DFT results

Crystal	Symmetry	Case	Method	Result
Sc3Pd2Ni	P4/mmm	-	r²SCAN	lowest optical-branch frequency at the BZ center (negative for an imaginary mode) 76.72 1/cm
Cu2MoBr6	R-3	-1.2% biaxial strain in the (0001) plane	r²SCAN+D3(BJ)	lowest optical-branch frequency at the BZ center (negative for an imaginary mode) 44.47 1/cm
In2Al5As4Sb3	R3m	-	r²SCAN	lowest optical-branch frequency at the BZ center (negative for an imaginary mode) 26.85 1/cm
MgMoN2	P63/mmc	-1% uniaxial strain along [0001]	r²SCAN	lowest optical-branch frequency at the BZ center (negative for an imaginary mode) 126.8 1/cm; mean electronic dielectric constant ε∞ 11.26; direction-averaged n(0) 3.355
WRu2Cu	Cmcm	-	GGA-PBEsol	lowest optical-branch frequency at the BZ center (negative for an imaginary mode) 97.71 1/cm; electron-phonon coupling strength λ 0.522; electronic MFP λe (T = 300 K) 2.670 nm
NiTe	R-3m	ε_[1-100] = +2%, uniaxial	HSE06+D3(BJ)	lowest optical-branch frequency at the BZ center (negative for an imaginary mode) 90.62 1/cm
MgTaCu2	P4/mmm	-	HSE	lowest optical-branch frequency at the BZ center (negative for an imaginary mode) 137.1 1/cm
Cd2PbS2Te	Imm2	-	HISS	lowest optical-branch frequency at the BZ center (negative for an imaginary mode) 32.86 1/cm
Be2Zn2SeTe3	Cm	-	GGA-PBEsol	lowest optical-branch frequency at the BZ center (negative for an imaginary mode) 48.85 1/cm; mean electronic dielectric constant ε∞ 7.992; direction-averaged n(0) 2.827
Rb2CaThO4	P2/m	+3.6% biaxial strain parallel to (010)	r²SCAN	lowest optical-branch frequency at the BZ center (negative for an imaginary mode) 32.39 1/cm; mean electronic dielectric constant ε∞ 3.283; direction-averaged n(0) 1.812
Pd4InGaAl4	C2/m	P = 9 GPa	MACE-MPA-0 (machine-learned potential)	lowest optical-branch frequency at the BZ center (negative for an imaginary mode) 44.52 1/cm
AuCuAl2Se4	I-4	under +3.38% shear between [100] and [001]	HSE	lowest optical-branch frequency at the BZ center (negative for an imaginary mode) 23.31 1/cm
Li2H4O2BrI	Pmm2	-	SevenNet-0+D3(BJ) (machine-learned potential)	lowest optical-branch frequency at the BZ center (negative for an imaginary mode) 51.37 1/cm
Be2Sn2P3Sb	C2	-	PET-OMat-S (machine-learned potential)	lowest optical-branch frequency at the BZ center (negative for an imaginary mode) 84.82 1/cm
BaSrTe2	P4/mmm	P = 3 GPa	GGA-PBEsol	lowest optical-branch frequency at the BZ center (negative for an imaginary mode) 39.53 1/cm
Rh2AlSi2	P-3m1	-	r²SCAN	lowest optical-branch frequency at the BZ center (negative for an imaginary mode) 157.5 1/cm
SrNiGe3	I4mm	-	HSE	lowest optical-branch frequency at the BZ center (negative for an imaginary mode) 108.7 1/cm
Mg6Hf2ZrIn3	C2/m	P = 4 GPa	GGA-PBEsol	lowest optical-branch frequency at the BZ center (negative for an imaginary mode) 80.15 1/cm
B6Sb5P	P31m	+3% shear strain between [11-20] and [0001]	GGA-PBEsol	lowest optical-branch frequency at the BZ center (negative for an imaginary mode) 97.53 1/cm
SrClBr	R-3m	+1% biaxial strain in the (11-20) plane	r²SCAN	lowest optical-branch frequency at the BZ center (negative for an imaginary mode) 59.71 1/cm; mean electronic dielectric constant ε∞ 2.917; direction-averaged n(0) 1.708
Ca2LaNbO6	I4/m	-	GGA-PBEsol	lowest optical-branch frequency at the BZ center (negative for an imaginary mode) -200.6 1/cm
SnHg4Se4Te	I-4m2	-	r²SCAN	lowest optical-branch frequency at the BZ center (negative for an imaginary mode) -30.24 1/cm
Li6AsP	P-6m2	-	GGA-PBEsol	lowest optical-branch frequency at the BZ center (negative for an imaginary mode) 107.8 1/cm
Ga2Al3N5	I4/mmm	+1.2% shear strain between [110] and [001]	GGA-PBEsol	lowest optical-branch frequency at the BZ center (negative for an imaginary mode) 136.5 1/cm; mean phonon thermal conductivity κph at a temperature of 300 K 22.91 W/(m·K); κL (⊥ c, 300 K) 24.97 W/(m·K); average lattice thermal conductivity of the isotopically pure crystal at 300 K 23.03 W/(m·K)